Calculated properties

Compound	Symmetry	Functional	Remark	Result
NiWN2	P63/mmc, No. 194	DFT-r2SCAN	-	magnetic moment 0.0 μ_B/atom
TiPt3Sb5	P21, No. 4	r2SCAN+rVV10	the magnetic order is undecided	maximum local magnetic moment 0.99 μB; net magnetization 0.03 T; magnitude of the spin polarisation P at the Fermi energy 75 %; energy of the lowest non-ferromagnetic order relative to the ferromagnetic state 0.0 meV per magnetic atom